Simulation summary

With DFT (r2SCAN), we obtain for the Zr_In-N_O associate in bixbyite indium oxide in Ia-3, No. 206 (lowest-energy structure taken separately for each charge) (remark: the pair may not be bound; not checked against measurements) a relaxation volume in charge state +2 with the Fermi level at the valence band maximum of 4.7 Å³, a relaxation volume in charge state +2 with the Fermi level at the conduction band minimum of 15.5 Å³, a biaxial strain coefficient of the defect formation energy ((001) plane, tensile positive), lowest value over all orientations, charge state +2, Fermi energy at the valence-band edge of -110 meV/%, a biaxial strain coefficient of the defect formation energy ((001) plane, tensile positive), highest value over all orientations, charge state +2, Fermi energy at the valence-band edge of 31 meV/%, a strain derivative of the defect formation energy for uniaxial stress along [110] (tensile strain positive), charge state +2, EF at the VBM, minimum over defect orientations of -47 meV/% and a formation energy change per unit tensile strain under [110] uniaxial stress, highest value over orientations, q = +2, EF at the valence band maximum of 33 meV/%. With r2SCAN (VASP), we obtain for As_Al at the (111) intrinsic stacking fault in AlN (aluminum nitride) in F-43m, No. 216 (charge state 0) a V_rel (far from the fault) of 4.9 Å³. With DFT (r2SCAN), we obtain for Br_i in rhombohedral perovskite lanthanum aluminate (lowest-energy state along the hop path) (remark: rough, as the host's stress is far from linear; a rival form or path lies close; depends on the cell's size; not checked against measurements) a relaxation volume in charge state +1 with the Fermi level at the valence band maximum of 33.7 Å³ and a relaxation volume in charge state +1 with the Fermi level at the conduction band minimum of 32.8 Å³. With hybrid DFT (HSE06), we obtain for Sb_In in zinc-blende indium phosphide in F-43m, No. 216 (lowest-energy structure taken separately for each charge) a V_rel (q = 0) of 12.1 Å³, a rate of change of formation energy with (001) in-plane biaxial tensile strain at charge 0 of -49 meV/% and a ∂E_form/∂ε for [110] uniaxial loading with free lateral relaxation, tensile strain positive, charge 0 of -24 meV/%.